First-principles data

## (100) tetragonal NbCu2 surface (#139), 6.8 Å thin film
DFT-r2SCAN results
DOS near EF (about ±0.2 eV): 0.789 states/eV per atom

## (001) cubic CaTcF6 surface (#225), 8.3 Å thin film
DFT-r2SCAN results
calculated band gap: 0.00 eV

## tetragonal MnPt7Ge2 (#139)
DFT-PBEsol results
transverse wave speed cT in a polycrystalline solid: 1.932 km/s
θD from the mean sound velocity: 259.1 K

## cubic YGa3 (#221), Vac(Ga)^0 defect, 32 atoms per supercell
DFT-r2SCAN results
mean outward displacement of first-shell atoms from the defect site: -0.029 Å
maximum displacement of a host atom from its unrelaxed position: 0.051 Å

## V5S8 (C2/m), I substituting for S (site 2 of 3), 1 in 16
DFT-HSE06 results
remark: doubtful: the cell isn't fully relaxed
DOS near EF (about ±0.4 eV): 0.038 states/eV per atom
spin polarisation near the Fermi level: 98.15 %
total spin moment ms of the cell: 19 Bohr magnetons
largest local spin magnetic moment μ_spin: 1.969 Bohr magnetons

## (110) orthorhombic SrMg2Au surface (#63), 8.2 Å thin film
DFT-r2SCAN results
workfunction: 3.50 eV

## HfTiSSe3, V substituting for Ti in a sheet, 1 in 6
r²SCAN+D3(BJ)-ATM results
remark: doubtful: it includes the strain energy of another functional's geometry
ΔE_sub: 1.71 eV

## orthorhombic ordered EuMg0.5Zn0.5Al3 (#21)
PET-OMat-S (machine-learned potential) results
bulk elastic modulus: 53 GPa

## monoclinic Ga2Ge2O7 (#14), Cr(Ge) defect, 1/8 substitution
DFT-HSE06 results
calculated widest DOS gap near the Fermi level EF: 3.470 eV
calculated energy gap between occupied and unoccupied states: 3.470 eV
total spin moment ms of the cell: 2 Bohr magnetons

## orthorhombic Fe5CoPd3Pt (#25)
r²SCAN+rVV10 results
remark: doubtful: it includes the strain energy of another functional's geometry
ΔEf: -0.13 eV/atom

## tetragonal La2RhNi3Si4 (#115), Vac(Si)^0 defect (site 1 of 3), relative to the pure elements, supercell of 30 atoms
WC results
remark: doubtful: it includes the strain energy of another functional's geometry
defect formation enthalpy ΔHf: 2.63 eV

## (001) monoclinic Ca4PdIn surface (#15), 11.2 Å thin film
r²SCAN+SOC results
calculated band gap: 0.00 eV

## Ag4SnSe5, (001)-cut slab, ~8 Å thick, outermost Sn replaced by Ti
SOGGA results
DOS near EF (about ±0.2 eV): 0.419 states/eV per atom

## rhombohedral Ta7Cu6 (#166), Zr(Ta) defect (12-fold site), 1/28 substitution
DFT-r2SCAN results
unit cell dimension a: 4.967 Å
c: 27.32 Å
average of the 12 shortest interatomic distances from the doping site: 2.776 Å
per-atom volume change ΔV/V0: 0.472 %

## (110) tetragonal ZrPd2Ag surface (#123), 4.8 Å thin film
PBEsol+DMFT results
calculated band gap: 0.00 eV

## monoclinic Ca2LaYIr2Zn2 (#5)
DFT-r2SCAN results
DOS near EF (about ±0.4 eV): 0.599 states/eV per atom
mixing energy relative to CaLaIrZn and CaYIrZn in the Amm2 structure: 0.096 meV/atom

## LaPd4Sn2 (P42/mnm), (001) surface, 4.2 Å film
DFT-PBEsol results
E_surf: 1.25 J/m^2

## (010) monoclinic InAl2NAs2 surface (#8), 3.7 Å thin film
DFT-PBEsol results
calculated band gap: 1.66 eV

## monoclinic WSSe (#6), 2D form, 1 ML
r²SCAN+D3(BJ) results
cleaving energy: 0.46 J/m^2

## CdAs2 (I4122), Hf substituting for Cd, 1 in 8
DSH results
remark: doubtful: the moment doesn't fit the electron count, so bands are partly filled on this k-mesh
calculated energy gap between occupied and unoccupied states: 0.000 eV
total spin moment ms of the cell: 0.750 Bohr magnetons
largest local spin magnetic moment μ_spin: 0.348 Bohr magnetons

## (110) cubic WCr surface (#221), 6.4 Å thin film
DFT-HSE06 results
remark: doubtful: it includes the strain energy of another functional's geometry
E_surf: 4.00 J/m^2

## hexagonal LaPd4B (#191), Pd(La)^0 defect (6-fold site), 36 atoms per supercell
DFT-HSE06 results
DOS near EF (about ±0.4 eV): 0.283 states/eV per atom

## (100) LuVO3 perovskite surface, 8.3 Å thin film
DFT-HSE06 results
CBM depth below vacuum: 2.39 eV

## CoRu3Ag6Cu6 (Pm)
MACE-MPA-0 (machine-learned potential) results
transverse wave speed cT in a polycrystalline solid: 2.162 km/s
θD from the mean sound velocity: 295.2 K